[DFT-r2SCAN] NiIrScMg(110) surface in F-43m, no. 216, 11.0 Å film: surface energy = 1.7 J/m²
[DFT-r2SCAN] CaZrP in P4/nmm, (100) surface, 6.2 Å film: theoretical band gap = 0.0 eV
[HISS] Ni13V2(001) surface in P-1, no. 2, 12.3 Å film: work function = 4.3 eV
[DFT-HSE06] FrGaP in Immm, Si substituting for P, 10% Si: density of states within about 0.4 eV of the Fermi level = 0.149 states/eV per atom
[SevenNet-0 (machine-learned potential)] CoTa2 in I4/mcm, no. 140, Ni incorporated on the Co sublattice (Ni_Co), 1 in 8: substitution energy = 0.1 eV
[DFT-r2SCAN] V2LaSi2C in P4/mmm, no. 123, neutral C vacancy (Vac_C), 24-atom cell: density of states within about 0.4 eV of the Fermi level = 0.681 states/eV per atom
[WC] InSbTe2(11-20) surface in R3m, no. 160, 4.3 Å film: ionization potential = 4.6 eV
[DFT-PBEsol] CuTa2O6 in P-1, (100) surface, 10.9 Å film (remark: not the ground state): ionization potential = 5.6 eV